Formula & Space group & Case & Functional & Remark & Result \\
\hline
hexagonal La2O3 & P-3m1 & F on O's site next to N on O's site, charge 0, on the O site with 6 La at 2.73 Å and the O site with 4 La at 2.37 to 2.45 Å & DFT-r2SCAN & such values missed their lab check & O 1s binding-energy shift from the defect-free crystal in the initial-state approximation (average of 2 atoms 3.6 Å from the defect center) 0.01 eV; O 1s binding-energy shift from the defect-free crystal in the initial-state approximation (average of 2 atoms 3.7 Å from the defect center) 0.06 eV; O 1s binding energy shift from the defect-free crystal in the initial-state approximation, for one atom 4.6 Å from the defect centre (lower value of 2 site types at this distance) -0.03 eV; initial-state O 1s core-level binding energy shift relative to the pristine crystal for an atom 4.6 Å from the defect center (higher value of 2 inequivalent site types at that distance) 0.03 eV; initial-state ΔBE(O 1s) vs. defect-free crystal (single atom at r = 4.8 Å from defect center) 0.09 eV; initial-state ΔBE(O 1s) vs. defect-free crystal (single atom at r = 6.1 Å from defect center) 0.08 eV \\
cubic yttria & - & Si–Hf defect pair (SiY–HfY), charge state -2, Y site with 6 O neighbours at 2.25–2.33 Å and Y site with 6 O neighbours at 2.28 Å & DFT-r2SCAN & such values missed their lab check & initial-state ΔBE(O 1s) vs. defect-free crystal (single atom at r = 3.3 Å from defect center) -0.21 eV; initial-state ΔBE(O 1s) vs. defect-free crystal (single atom at r = 3.4 Å from defect center) -1.26 eV; initial-state ΔBE(O 1s) vs. defect-free crystal (single atom at r = 4.4 Å from defect center) -0.38 eV; initial-state ΔBE(O 1s) vs. defect-free crystal (single atom at r = 4.5 Å from defect center) -0.22 eV; initial-state ΔBE(O 1s) vs. defect-free crystal (single atom at r = 4.8 Å from defect center) -0.65 eV; initial-state ΔBE(O 1s) vs. defect-free crystal (single atom at r = 5.1 Å from defect center) -0.68 eV \\
monoclinic hafnia & - & Li–In defect pair (Li_i–In_Hf), q = 0 & DFT-r2SCAN & such values missed their lab check & O 1s BE(defective) − BE(pristine), initial state only, 2-atom mean for the lower-valued of 2 kinds of site at 1.8 Å from the defect centre -0.11 eV; initial-state O 1s core-level binding energy shift relative to the pristine crystal for an atom 1.8 Å from the defect center (higher value of 2 inequivalent site types at that distance) 0.01 eV; initial-state ΔBE(O 1s) vs. defect-free crystal (single atom at r = 2.4 Å from defect center) -0.33 eV; initial-state ΔBE(O 1s) vs. defect-free crystal (single atom at r = 2.8 Å from defect center) 0.17 eV; O 1s binding energy shift from the defect-free crystal in the initial-state approximation, for one atom 2.9 Å from the defect centre (lower value of 2 site types at this distance) -0.13 eV; initial-state O 1s core-level binding energy shift relative to the pristine crystal for an atom 2.9 Å from the defect center (higher value of 2 inequivalent site types at that distance) 0.11 eV \\
HfSiO4 & I41/amd & vacancy of O next to a vacancy of O, charge +2 & DFT-r2SCAN & such values missed their lab check & O 1s binding-energy shift from the defect-free crystal in the initial-state approximation (average of 2 atoms 5.4 Å from the defect center) 0.93 eV \\
zircon (ZrSiO4) & - & H–vacancy defect pair (H_i–V_O), q = -3 & DFT-r2SCAN & such values missed their lab check & initial-state ΔBE(O 1s) vs. defect-free crystal (single atom at r = 2.3 Å from defect center) -1.23 eV; initial-state ΔBE(O 1s) vs. defect-free crystal (single atom at r = 2.5 Å from defect center) -0.95 eV; O 1s binding energy shift from the defect-free crystal in the initial-state approximation, for one atom 2.6 Å from the defect centre (lower value of 2 site types at this distance) -1.25 eV; initial-state O 1s core-level binding energy shift relative to the pristine crystal for an atom 2.6 Å from the defect center (higher value of 2 inequivalent site types at that distance) -0.95 eV; initial-state ΔBE(O 1s) vs. defect-free crystal (single atom at r = 2.7 Å from defect center) -1.09 eV; O 1s binding energy shift from the defect-free crystal in the initial-state approximation, for one atom 2.9 Å from the defect centre (lower value of 2 site types at this distance) -1.00 eV \\
monoclinic zirconium dioxide & P21/c & Ta–La defect pair (TaZr–LaZr), q = 0 & DFT-r2SCAN & such values missed their lab check & initial-state ΔBE(O 1s) vs. defect-free crystal (single atom at r = 1.3 Å from defect center) 0.13 eV; initial-state ΔBE(O 1s) vs. defect-free crystal (single atom at r = 1.4 Å from defect center) 0.21 eV; initial-state ΔBE(O 1s) vs. defect-free crystal (single atom at r = 2.4 Å from defect center) 0.46 eV; initial-state ΔBE(O 1s) vs. defect-free crystal (single atom at r = 2.6 Å from defect center) 0.07 eV; initial-state ΔBE(O 1s) vs. defect-free crystal (single atom at r = 2.7 Å from defect center) -0.36 eV; initial-state ΔBE(O 1s) vs. defect-free crystal (single atom at r = 2.9 Å from defect center) -0.10 eV \\
rhombohedral LAO & R-3c & Si–Hf defect pair (SiAl–HfAl), q = +2 & DFT-r2SCAN & such values missed their lab check & initial-state ΔBE(O 1s) vs. defect-free crystal (single atom at r = 3.9 Å from defect center) 0.66 eV \\
HfZrO4 & Pc & Sr on Hf's site next to Ta on Hf's site, polar orthorhombic phase, Hf and Zr in alternate (001) planes, charge -1 & DFT-r2SCAN & such values missed their lab check & initial-state ΔBE(O 1s) vs. defect-free crystal (single atom at r = 1.0 Å from defect center) 0.25 eV; initial-state ΔBE(O 1s) vs. defect-free crystal (single atom at r = 2.3 Å from defect center) -0.49 eV; O 1s binding energy shift from the defect-free crystal in the initial-state approximation, for one atom 2.5 Å from the defect centre (lower value of 2 site types at this distance) -0.71 eV; initial-state O 1s core-level binding energy shift relative to the pristine crystal for an atom 2.5 Å from the defect center (higher value of 2 inequivalent site types at that distance) 0.17 eV; O 1s binding energy shift from the defect-free crystal in the initial-state approximation, for one atom 2.6 Å from the defect centre (lower value of 2 site types at this distance) -0.12 eV; initial-state O 1s core-level binding energy shift relative to the pristine crystal for an atom 2.6 Å from the defect center (higher value of 2 inequivalent site types at that distance) 0.22 eV \\
monoclinic gallium(III) oxide & - & F–Be defect pair (FO–BeGa), charge state 0, Ga site with 4 O neighbours at 1.84–1.87 Å and O site with 3 Ga neighbours at 1.84–1.94 Å & DFT-r2SCAN & such values missed their lab check & O 1s binding-energy shift from the defect-free crystal in the initial-state approximation (average of 2 atoms 2.0 Å from the defect center) -0.45 eV; initial-state ΔBE(O 1s) vs. defect-free crystal (single atom at r = 2.2 Å from defect center) -0.50 eV; O 1s binding-energy shift from the defect-free crystal in the initial-state approximation (average of 2 atoms 3.1 Å from the defect center) 0.10 eV; O 1s binding-energy shift from the defect-free crystal in the initial-state approximation (average of 2 atoms 3.2 Å from the defect center) 0.01 eV; initial-state ΔBE(O 1s) vs. defect-free crystal (single atom at r = 3.7 Å from defect center) 0.22 eV; O 1s binding-energy shift from the defect-free crystal in the initial-state approximation (average of 2 atoms 3.8 Å from the defect center) 0.11 eV \\
α-aluminum oxide & R-3c & Ge–Cl defect pair (GeAl–ClO), q = -2 & DFT-r2SCAN & such values missed their lab check & O 1s binding-energy shift from the defect-free crystal in the initial-state approximation (average of 2 atoms 3.6 Å from the defect center) -0.70 eV; initial-state ΔBE(O 1s) vs. defect-free crystal (single atom at r = 3.8 Å from defect center) -0.44 eV; initial-state ΔBE(O 1s) vs. defect-free crystal (single atom at r = 4.1 Å from defect center) -0.48 eV; initial-state ΔBE(O 1s) vs. defect-free crystal (single atom at r = 5.0 Å from defect center) -1.12 eV; O 1s binding-energy shift from the defect-free crystal in the initial-state approximation (average of 2 atoms 5.6 Å from the defect center) -1.06 eV \\
magnesia & Fm-3m & vacancy–Ti defect pair (VMg–TiMg), q = 0 & DFT-r2SCAN & such values missed their lab check & O 1s binding-energy shift from the defect-free crystal in the initial-state approximation (average of 2 atoms 1.5 Å from the defect center) 0.89 eV; O 1s binding-energy shift from the defect-free crystal in the initial-state approximation (average of 2 atoms 2.5 Å from the defect center) 1.09 eV; O 1s binding-energy shift from the defect-free crystal in the initial-state approximation (average of 2 atoms 2.6 Å from the defect center) -0.81 eV; O 1s binding-energy shift from the defect-free crystal in the initial-state approximation (average of 2 atoms 3.3 Å from the defect center) 0.70 eV; O 1s binding-energy shift from the defect-free crystal in the initial-state approximation (average of 2 atoms 3.4 Å from the defect center) -0.89 eV \\
wurtzite BeO & P63mc & F on O's site next to a vacancy of Be, charge -1 & DFT-r2SCAN & such values missed their lab check & O 1s BE(defective) − BE(pristine), initial state only, 2-atom mean for the lower-valued of 2 kinds of site at 2.3 Å from the defect centre -2.29 eV; initial-state O 1s core-level binding energy shift relative to the pristine crystal for an atom 2.3 Å from the defect center (higher value of 2 inequivalent site types at that distance) -2.20 eV; O 1s binding-energy shift from the defect-free crystal in the initial-state approximation (average of 2 atoms 3.1 Å from the defect center) -0.24 eV; O 1s binding-energy shift from the defect-free crystal in the initial-state approximation (average of 2 atoms 3.3 Å from the defect center) -0.23 eV \\